DFT results

[DFT-HSE06] tetragonal ZnCd2HgS4 (I-42m, no. 121): onset of strong absorption (10 per μm) = 3.538 eV, reflectance at 589 nm = 19.49 %, refractive index at 589 nm = 2.539, extinction coefficient at 589 nm = 0.300, refractive index at 193 nm = 2.692, extinction coefficient at 193 nm = 1.077
[DFT-PBEsol] monoclinic Pb3Te2Br2 (C2/m, no. 12): onset of strong absorption (10 per μm) = 1.689 eV, reflectance at 589 nm = 48.75 %, refractive index at 589 nm = 4.862, extinction coefficient at 589 nm = 1.893, refractive index at 193 nm = 1.133, extinction coefficient at 193 nm = 1.177
[r²SCANh] Rb2VSeCl5 (I4mm), on the lattice of Rb2NbSeCl5: onset of strong absorption (10 per μm) = 2.489 eV, reflectance at 589 nm = 18.11 %, refractive index at 589 nm = 2.481, extinction coefficient at 589 nm = 0.023, refractive index at 193 nm = 1.804, extinction coefficient at 193 nm = 0.904
[DFT-HSE06] monoclinic Cd5Pb3S7Te (Cm, no. 8): onset of strong absorption (10 per μm) = 2.975 eV, reflectance at 589 nm = 20.77 %, refractive index at 589 nm = 2.675, extinction coefficient at 589 nm = 0.000, refractive index at 193 nm = 1.929, extinction coefficient at 193 nm = 1.813
[DFT-PBEsol] cubic Rb2ReCl6 (Fm-3m, no. 225), at the lattice parameters of K2ReCl6: onset of strong absorption (10 per μm) = 2.790 eV, reflectance at 589 nm = 14.66 %, refractive index at 589 nm = 2.241, extinction coefficient at 589 nm = 0.000, refractive index at 193 nm = 2.079, extinction coefficient at 193 nm = 0.553
[PBEsol0] monoclinic In3GaAl2Sb5P (Cm, no. 8): onset of strong absorption (10 per μm) = 2.323 eV, reflectance at 589 nm = 34.05 %, refractive index at 589 nm = 3.774, extinction coefficient at 589 nm = 0.316, refractive index at 193 nm = 1.210, extinction coefficient at 193 nm = 2.788
[DFT-PBEsol] monoclinic Sr3MoO6 (C2/m, no. 12), at 5 GPa: onset of strong absorption (10 per μm) = 2.896 eV, reflectance at 589 nm = 17.46 %, refractive index at 589 nm = 2.436, extinction coefficient at 589 nm = 0.000, refractive index at 193 nm = 2.339, extinction coefficient at 193 nm = 0.248
[DD-r²SCANH] orthorhombic AgCNO (Pnnm, no. 58): onset of strong absorption (10 per μm) = 6.908 eV, reflectance at 589 nm = 6.895 %, refractive index at 589 nm = 1.712, extinction coefficient at 589 nm = 0.000, refractive index at 193 nm = 2.058, extinction coefficient at 193 nm = 0.054
[DD-r²SCANH] orthorhombic CS2 (Cmce, no. 64), at 1 GPa: onset of strong absorption (10 per μm) = 5.130 eV, reflectance at 589 nm = 12.90 %, refractive index at 589 nm = 2.121, extinction coefficient at 589 nm = 0.000, refractive index at 193 nm = 1.564, extinction coefficient at 193 nm = 2.589
[mTASK] Hf2Zr2S7Se (P3m1): onset of strong absorption (10 per μm) = 2.480 eV, reflectance at 589 nm = 26.54 %, refractive index at 589 nm = 3.123, extinction coefficient at 589 nm = 0.082, refractive index at 193 nm = 2.618, extinction coefficient at 193 nm = 1.429
[DFT-PBEsol] ZnCdTaN3 (Cm): onset of strong absorption (10 per μm) = 2.914 eV, reflectance at 589 nm = 25.77 %, refractive index at 589 nm = 3.062, extinction coefficient at 589 nm = 0.015, refractive index at 193 nm = 2.085, extinction coefficient at 193 nm = 1.804
[DFT-HSE06] tetragonal Sr2OTe (P4/nmm, no. 129): onset of strong absorption (10 per μm) = 3.853 eV, reflectance at 589 nm = 15.00 %, refractive index at 589 nm = 2.264, extinction coefficient at 589 nm = 0.000, refractive index at 193 nm = 2.217, extinction coefficient at 193 nm = 1.762
[DFT-r2SCAN] Hg2Zn2SeTe3 (P-4m2): onset of strong absorption (10 per μm) = 1.586 eV, reflectance at 589 nm = 31.90 %, refractive index at 589 nm = 3.344, extinction coefficient at 589 nm = 0.879, refractive index at 193 nm = 1.740, extinction coefficient at 193 nm = 2.144
[DFT-HSE06] tetragonal LiGaS2 (I-42d, no. 122): onset of strong absorption (10 per μm) = 4.889 eV, reflectance at 589 nm = 13.87 %, refractive index at 589 nm = 2.187, extinction coefficient at 589 nm = 0.000, refractive index at 193 nm = 2.832, extinction coefficient at 193 nm = 1.057
[DFT-PBEsol] orthorhombic ordered Cd0.75Hg0.25S (Amm2, no. 38), -0.75% (010) biaxial strain: onset of strong absorption (10 per μm) = 2.320 eV, reflectance at 589 nm = 22.41 %, refractive index at 589 nm = 2.744, extinction coefficient at 589 nm = 0.360, refractive index at 193 nm = 2.346, extinction coefficient at 193 nm = 1.546
[DFT-PBEsol] orthorhombic K2PdF3Cl (Amm2, no. 38): onset of strong absorption (10 per μm) = 4.286 eV, reflectance at 589 nm = 8.648 %, refractive index at 589 nm = 1.832, extinction coefficient at 589 nm = 0.035, extinction coefficient at 193 nm = 0.182
[LAK] cubic Cs2KSbF6 (Fm-3m, no. 225): onset of strong absorption (10 per μm) = 4.661 eV, reflectance at 589 nm = 5.924 %, refractive index at 589 nm = 1.643, extinction coefficient at 589 nm = 0.000, refractive index at 193 nm = 1.488, extinction coefficient at 193 nm = 0.007
[DFT-HSE06] tetragonal GeSe2 (P41212, no. 92): onset of strong absorption (10 per μm) = 2.736 eV, reflectance at 589 nm = 24.89 %, refractive index at 589 nm = 2.991, extinction coefficient at 589 nm = 0.000, refractive index at 193 nm = 1.981, extinction coefficient at 193 nm = 1.786 [experimental value: GeSe2 (phase not stated): refractive index = 3.32 (at 589 nm, greatest principal value)]
[rev-vdW-DF2] monoclinic ordered In0.5Al0.5Cl3 (C2, no. 5), uniaxially strained by +1.5% along [100]: onset of strong absorption (10 per μm) = 3.904 eV, reflectance at 589 nm = 11.31 %, refractive index at 589 nm = 2.014, extinction coefficient at 589 nm = 0.000, refractive index at 193 nm = 2.239, extinction coefficient at 193 nm = 0.404
[r²SCAN+D3(BJ)] montroydite (HgO) (Pnma), -0.8% uniaxial strain along [010]: onset of strong absorption (10 per μm) = 2.830 eV, reflectance at 589 nm = 21.60 %, refractive index at 589 nm = 2.711, extinction coefficient at 589 nm = 0.245, refractive index at 193 nm = 1.821, extinction coefficient at 193 nm = 1.086 [experimental value: unstrained HgO (Pnma): refractive index = 2.5 (293 K)]
[DFT-PBEsol] CaNbVO6 (Cm), +1.5% shear strain between [010] and [100]: onset of strong absorption (10 per μm) = 2.759 eV, reflectance at 589 nm = 20.06 %, refractive index at 589 nm = 2.623, extinction coefficient at 589 nm = 0.000, refractive index at 193 nm = 1.895, extinction coefficient at 193 nm = 1.389
[sX-LDA] rhombohedral KTlPb2Br6 (R3, no. 146): onset of strong absorption (10 per μm) = 3.409 eV, reflectance at 589 nm = 14.49 %, refractive index at 589 nm = 2.230, extinction coefficient at 589 nm = 0.000, refractive index at 193 nm = 1.435, extinction coefficient at 193 nm = 1.406
[mTASK] trigonal Cd2SnSSe2 (P-3m1, no. 164): onset of strong absorption (10 per μm) = 1.978 eV, reflectance at 589 nm = 46.27 %, refractive index at 589 nm = 5.000, extinction coefficient at 589 nm = 1.104, refractive index at 193 nm = 1.138, extinction coefficient at 193 nm = 2.007
[revTPSS] monoclinic AgYS2O8 (C2/m, no. 12): onset of strong absorption (10 per μm) = 5.919 eV, reflectance at 589 nm = 6.898 %, refractive index at 589 nm = 1.712, extinction coefficient at 589 nm = 0.000, refractive index at 193 nm = 2.229, extinction coefficient at 193 nm = 0.292